r2SCAN predicts that NaReCl6 in #148 (remark: doubtful: the average over energy may be far from the value at the Fermi level itself, and can even change the other way) has a density of states within about 0.2 eV of the Fermi level of 0.527 states/eV per atom.
BLYP predicts that Y2ZrCu3 in #164 has a density of states within about 0.2 eV of the Fermi level of 1.140 states/eV per atom.
LDA (VWN) predicts that NiPtCuAl in Pmmm has a density of states within about 0.2 eV of the Fermi level of 0.267 states/eV per atom.
rMS-RPBEl gives ordered Nb0.75Ta0.25Mo in #123 a density of states within about 0.2 eV of the Fermi level of 0.579 states/eV per atom.
HSE06 gives Ca2Bi3 in #71 a density of states within about 0.2 eV of the Fermi level of 0.347 states/eV per atom.
r2SCAN predicts that BaAuInGa2 in #44 (with the lattice vectors of BaZnInGa2) has a density of states within about 0.2 eV of the Fermi level of 0.371 states/eV per atom, a Drude plasma energy (mean over directions) of 5.324 eV and a resistivity times mean free path, ρλ (mean over directions) of 14.46 10⁻¹⁶ Ω m².
optB88-vdW predicts that ScAlSi in #189 has a density of states within about 0.2 eV of the Fermi level of 0.439 states/eV per atom.
vdW-DF gives In8SnPb in #12 ((010) plane strained biaxially by -1.6%) a density of states within about 0.2 eV of the Fermi level of 0.432 states/eV per atom.
r2SCAN gives NbLiCu4 in #216 (with the lattice vectors of NbPdCu4) a density of states within about 0.2 eV of the Fermi level of 0.638 states/eV per atom, a Drude plasma energy (mean over directions) of 3.173 eV and a resistivity times mean free path, ρλ (mean over directions) of 14.24 10⁻¹⁶ Ω m².
TM gives GaGe in #129 (with the lattice vectors of SnGe) (remark: doubtful: the cell isn't fully relaxed) a density of states within about 0.2 eV of the Fermi level of 0.491 states/eV per atom and a mean Fermi velocity of 8.299 10⁵ m/s.
PBEsol gives ZrTiOSe in #187 a density of states within about 0.2 eV of the Fermi level of 0.654 states/eV per atom, a shear modulus (Hill average) of 63.17 GPa, a Young's modulus (Hill average) of 167.0 GPa, an elastic constant C11 of 215.1 GPa, an elastic constant C12 of 117.7 GPa and an elastic constant C13 of 120.1 GPa.
rVV10 gives Hf5Mo in #65 a density of states within about 0.2 eV of the Fermi level of 1.056 states/eV per atom.
optB88-vdW predicts that Au4AgSn3 in #25 (+1% uniaxial strain parallel to [001]) (remark: doubtful: it relaxed to a cell whose proportions differ from the given one's by over 8%) has a density of states within about 0.2 eV of the Fermi level of 0.380 states/eV per atom, an energy relative to the unstrained cell of 0.162 meV/atom and a uniaxial stress, positive in tension of 0.094 GPa.
HSE12s gives LaSi3 in #59 a density of states within about 0.2 eV of the Fermi level of 0.447 states/eV per atom.
r2SCAN predicts that LaAgGa2Al in Imm2 has a density of states within about 0.2 eV of the Fermi level of 0.243 states/eV per atom, a Drude plasma energy (mean over directions) of 4.008 eV and a resistivity times mean free path, ρλ (mean over directions) of 23.40 10⁻¹⁶ Ω m².
HISS predicts that TaGa2Al3 in #115 (with the lattice vectors of HfGa2Al3) has a density of states within about 0.2 eV of the Fermi level of 0.382 states/eV per atom.